crystal  symmetry  system  functional  result
BeO  P42/mnm  +1% biaxial strain in the (001) plane  DFT-PBEsol  (001) out-of-plane strain -0.476 %
ZrHfSe₂Te₂  P2/m  -  rev-vdW-DF2  formation enthalpy -1.14 eV atom⁻¹
Cu₃CS₄  I4̄2m  -  DFT-PBEsol  V/N 15.0 Å3/atom
NbGe2  I4/mmm  +0.75% biaxial strain in the (001) plane  MACE-MPA-0 (machine-learned potential)  ΔE vs. the undeformed cell 1.638 meV atom⁻¹; mean in-plane stress σ∥ (positive = tensile) 2.098 GPa
WMn2B4  Immm  +4.5% biaxial strain in the (010) plane  MS-PBEl  density of states within about 0.2 eV of the Fermi energy 0.333 states/eV per atom; spin polarization near EF -25.25 %; maximum local spin moment 2.122 Bohr magnetons
lithium copper bismuth sulfide (Li₂CuBiS₄)  I4̄2m  -  MACE-MPA-0 (machine-learned potential)  arithmetic mean of the Voigt and Reuss shear moduli 12.34 GPa; VRH Young's modulus 33.51 GPa; stiffness matrix element C11 50.25 GPa; stiffness matrix element C12 35.20 GPa; stiffness matrix element C13 34.22 GPa; stiffness matrix element C33 46.48 GPa
tantalum molybdenum nitride (Ta₃MoN₂)  P3m1  -  HISS+SOC  calculated band gap 0.00 eV
ScMnTiSi2  C2/m  -  MS-B86bl  density of states within about 0.2 eV of the Fermi energy 0.728 states/eV per atom